Computed values

## CsSiO6I (P312)
DFT-PBEsol results
remark: without LO-TO splitting
highest Γ-point phonon frequency: 744 cm-1

## LaGa<sub>3</sub>Al<sub>4</sub> (P4/mmm, #123)
DFT-PBEsol results
remark: without LO-TO splitting
highest Γ-point phonon frequency: 335 cm-1

## NaLi2AcP2 (P-3m1), -4.5% biaxial strain in the (0001) plane, other dimensions held
DFT (r2SCAN) results
remark: without LO-TO splitting
highest Γ-point phonon frequency: 434 cm-1

## Li<sub>2</sub>HgSiSe<sub>2</sub>Te<sub>2</sub> (Fmm2, #42)
DFT-PBEsol results
remark: without LO-TO splitting
highest Γ-point phonon frequency: 401 cm-1

## Mg<sub>2</sub>HgZnTe<sub>4</sub> (P-4m2, #115)
DFT (r2SCAN) results
remark: without LO-TO splitting
highest Γ-point phonon frequency: 288 cm-1

## CsClF<sub>6</sub> (R-3, #148), +0.8% isotropic strain within the (0001) plane
DFT (r2SCAN) results
remark: without LO-TO splitting
highest Γ-point phonon frequency: 579 cm-1

## Pt2SiGe2 (Cm)
DFT (r2SCAN) results
remark: without LO-TO splitting
highest Γ-point phonon frequency: 394 cm-1

## TiMnRhGe (F-43m), +0.8% biaxial strain in the (001) plane
DFT (r2SCAN) results
remark: without LO-TO splitting
highest Γ-point phonon frequency: 269 cm-1